First-principles data

| crystal | symmetry | system | functional | remark | static ε_r | measured |
|---|---|---|---|---|---|---|
| Ba4Po3Te | Pm-3m | - | DFT-r2SCAN | - | 12.3 | - |
| monoclinic CdZn3W4O16 | P2 | -1% biaxial strain in the (100) plane | DFT-r2SCAN | - | 17.0 | - |
| tetragonal Li2SrTiO4 | I-42m | - | PBEsol+D3(BJ) | - | 9.6 | - |
| Sr2AlNbO6 | Fm-3m | +0.5% biaxial strain in the (110) plane | DFT-PBEsol | - | 29.2 | unstrained Sr2AlNbO6 (Fm-3m): static permittivity 19 (ceramic, at 8.3 GHz, sintered in oxygen) |
| tetragonal Sr4PBiO | I4mm | - | DFT-r2SCAN | - | 22.0 | - |
| orthorhombic Be2PN3 | Cmc21 | +0.75% uniaxial strain along [001] | DFT-PBEsol | - | 9.0 | - |
| tetragonal K2SrSnS4 | I-42m | -1.5% biaxial strain in the (001) plane | DFT-PBEsol | - | 9.8 | - |
| Ba6GeO8 | Fm-3m | - | DFT-PBEsol | doubtful | 37.3 | - |